Computed values

1. intermetallic CuAl5 (P-3m1, trigonal): WC cell volume per atom 15.3 Å^3/atom
2. intermetallic ThPb (Pm-3m, cubic): PET-OMat-S (machine-learned potential) structural energy difference relative to the P4/mmm form 98.21 meV atom⁻¹
3. intermetallic Ta3Mo4 (I4/mmm, tetragonal), at the lattice parameters of Ta3V4: DFT (PBEsol) density of states N(E) averaged over approximately EF ± 0.2 eV 0.509 states/eV per atom
4. Ga2AlPS3 (Cm, monoclinic): MACE-MPA-0 (machine-learned potential) (remark: without LO-TO splitting) highest Γ-point phonon frequency 466 1/cm
5. magnesium niobium sulfide (MgNb2S4) (Pnnm, orthorhombic): PET-OMat-S (machine-learned potential) formation enthalpy -1.25 eV per atom
6. BeHgGe2P4 (Fmm2): B3LYP calculated Eg 1.35 eV
7. platinum zinc lead oxide (PtZnPb2O6) (R3, rhombohedral): HSE06 hybrid DFT calculated Eg 0.90 eV
8. vanadium chromium aluminum boride (VCr2AlB4) (Pmmm, orthorhombic): AM05 density of states N(E) averaged over approximately EF ± 0.2 eV 0.376 states/eV per atom
9. paratellurite (tellurium dioxide), +3% isotropic strain within the (001) plane: WC average electron effective mass 0.83 m_e
10. intermetallic Pt4Ni (I4/mmm, tetragonal): HSE06 hybrid DFT (remark: doubtful) magnetic moment per atom 0.57 μ_B/atom
11. Al3S4 (P-43m): r2SCAN meta-GGA ρ 2.463 g cm⁻³, average nearest-neighbor distance 2.281 Å, lattice constant a 5.205 Å, minimum Al–neighbor distance d_min 2.281 Å
12. IrO2 (P42/mnm): DFT-LDA density of states N(E) averaged over approximately EF ± 0.2 eV 0.461 states/eV per atom